Calculated properties

When orthorhombic Cu₂Si (Cmcm) is calculated with r2SCAN, the L* value is 83, the colour parameter a* is 0.00, the b* (CIELAB color) is 0.00 and the CIELAB chroma C* is 0.00. When tetragonal AsCa₂ (I4/mmm) is calculated with r²SCAN+rVV10, the L* value is 59, the colour parameter a* is 2, the b* (CIELAB color) is -9 and the CIELAB chroma C* is 9. We ran r2SCAN on orthorhombic Rh₂Sc₂Zn (Immm) and found that its L* value is 75, its colour parameter a* is 1, its b* (CIELAB color) is 0.00 and its CIELAB chroma C* is 1. We ran r2SCAN on tetragonal Ag₂CuMg (I-4m2) and found that its L* value is 93, its colour parameter a* is -1, its b* (CIELAB color) is 34 and its CIELAB chroma C* is 34. We ran r2SCAN on hexagonal Mo₃RbSe₃ (P6₃/m) and found that its L* value is 67, its colour parameter a* is 0.00, its b* (CIELAB color) is -5 and its CIELAB chroma C* is 5. We ran r2SCAN on Ni5SnS (P4/mmm) and found that its L* value is 80, its colour parameter a* is -1, its b* (CIELAB color) is 8 and its CIELAB chroma C* is 9. We ran r2SCAN on tetragonal Pt₉Sn₂Zn (P4/mmm) and found that its L* value is 85, its colour parameter a* is -5, its b* (CIELAB color) is 5 and its CIELAB chroma C* is 7. When orthorhombic CGaY₃ (Imma) is calculated with r2SCAN, the L* value is 72, the colour parameter a* is 6, the b* (CIELAB color) is -5 and the CIELAB chroma C* is 8.